According to WC, an isolated sheet of γ-gallium selenide (3 layers) (remark: doubtful) has an ionization energy of 5.2 eV. Experiment gives GaSe (phase not stated) an ionisation energy of 5.4 eV.

At the r2SCAN level, the neutral Ta vacancy (Vac_Ta) in C15 Laves phase TaV2 (24-atom cell) (remark: doubtful) shows a DOS within ~0.4 eV of EF of 1.125 states/eV per atom.

At the r2SCAN level, the (001) facet of sodium hexafluorobismuthate (NaBiF6) (space group Fm-3m, no. 225) (13.0 Å film) shows a γ_surf of 0.1 J/m^2.

According to PBE0@PBE, the (100) surface of Si2CN4 (space group Aea2) (13.8 Å film) has a calculated Eg^dir of 5.891 eV.

At the PBEsol level, a (001) slab of chromium dioxide (CrO2) (about 7 Å thick, with S for the outermost O) shows a DOS within ~0.2 eV of EF of 0.338 states/eV per atom, a spin polarization near the Fermi level of 95.87 % and a max. atomic spin moment ms of 2.619 μ_B.

At the LDA level, silver(II,III) oxide (Ag3O4) (space group P21/c, no. 14) (remark: doubtful) shows a DOS within ~0.4 eV of EF of 0.416 states/eV per atom.

At the r2SCAN level, the neutral La vacancy (V_La) in LaYAl2O6 (space group R32, no. 155) (40-atom cell, from the pure elements) (remark: doubtful: it includes the strain energy of another functional's geometry) shows a formation enthalpy of 14.0 eV.

At the PBEsol level, the hexagonal sodium antimonide(0001) surface (19.1 Å film) (remark: doubtful: it includes the strain energy of another functional's geometry) shows a γ_surf of 0.3 J/m^2.

At the SevenNet-l3i5 (machine-learned potential) level, Ga substituting for Cd (site 2 of 3) in Mg2Cd3Te5 (space group Cm) (1 in 9) shows a substitutional energy of 0.5 eV.

According to PBE, the ordered Sn0.5Ge0.5(110) surface (space group F-43m, no. 216) (8.8 Å film, hydrogen-capped) has a CBM depth below vacuum of 4.0 eV.

According to PBE, the neutral Ge vacancy (V_Ge) (site 4 of 4) in GeSi2 (space group Pm, no. 6) (24-atom cell) has an avg. 1NN radial relaxation around the defect (+ outward, − inward) of -0.070 Å and a largest displacement magnitude among host-lattice atoms of 0.294 Å.

According to PBE, the InGaAl2N4(010) surface (space group Cm, no. 8) (8.1 Å film) has an ionization energy of 5.4 eV.